Calculated properties

Calculations on CuMn₂RbSb₂ [I4/mmm, tetragonal] with r²SCAN+rVV10 yield a largest atom-resolved magnetic moment of 4.19 μ_B, a magnetic polarization J of 0.00 T and an energy by which FM order is favored over the best competing order of -308 meV per magnetic atom.

With r2SCAN, we obtain for D022-ordered CrNi₃ a largest atom-resolved magnetic moment of 2.35 μ_B and an abs(P(E_F)) of 0.0 %.

With r2SCAN, we obtain for ordered MnCo₂Sb₀.₇₅As₀.₂₅ [Pm3̄m, cubic] a largest atom-resolved magnetic moment of 3.67 μ_B, a magnetic polarization J of 1.35 T, an abs(P(E_F)) of 100 % and an energy by which FM order is favored over the best competing order of 108 meV per magnetic atom.

Calculations on Cl₆CrKMn [P312, trigonal] with PBE yield a largest atom-resolved magnetic moment of 4.35 μ_B, a magnetic polarization J of 0.09 T and an energy by which FM order is favored over the best competing order of -3.9 meV per magnetic atom.